DFT results

r2SCAN meta-GGA gives Cu3ScLa [#63] an abs. cross section per particle volume (small sphere in water, 400–700 nm) of 27 μm²/μm³ and an abs. cross section per particle volume (small sphere in water, 700–1350 nm) of 3.7 μm²/μm³.
r2SCAN meta-GGA gives InMg2Ca3 [#123] a main component Vzz of the EFG tensor at Mg of 0.29 ×10²¹ V/m², a η of the EFG at Mg of 0.00, a magnitude of CQ(Mg) of 1.38 MHz, a maximum magnesium nuclear quadrupole resonance (NQR) frequency of 0.413 MHz, a main component Vzz of the EFG tensor at In of -5.45 ×10²¹ V/m² and a η of the EFG at In of 0.00.
r2SCAN meta-GGA predicts that MgLaGe2 [#141] has an electron occupation of the 4p subshell per germanium atom of 3.1 and a centre of gravity of the occupied Ge 4p states with respect to the Fermi energy of -3.16 eV.
r2SCAN meta-GGA predicts that Co2YB2C [#139] has a DOS at the Fermi level of 0.40 per eV per atom.
r2SCAN meta-GGA predicts that YNi4In [F-43m] has a real part of the dielectric function at 633 nm of -5.6 and an ε2 at 633 nm of 12.
r2SCAN meta-GGA predicts that Co2La8C [#12] has a maximum ρλ over the transport axes of 47.2 ×10⁻¹⁶ Ω m² and a spin polarization of the current of 11 %.
r2SCAN meta-GGA gives Rh9WTa2 [#123] an average atomic basin volume of tantalum from Bader analysis of 12.2 Å³, an average atomic basin volume of tungsten from Bader analysis of 13.1 Å³ and an average atomic basin volume of rhodium from Bader analysis of 14.9 Å³.
r2SCAN meta-GGA gives Zn3Cr4Nb2C3 [#15] a plasma frequency ωp of 1.15 eV, a square root of the mean-square Fermi velocity of 1.67 ×10⁵ m/s, a bulk resistivity × electron mean free path of 67.8 ×10⁻¹⁶ Ω m², a ħω_p,min of 0.92 eV, a maximum Drude plasma frequency of 1.27 eV and a ρλ product along the best axis of 56.7 ×10⁻¹⁶ Ω m².